Computed values

HSE06 gives RhIn3 in Cmcm (remark: doubtful: it includes the strain energy of another functional's geometry) a relative energy E_rel (reference: P42/mnm structure) of 52.79 meV/atom.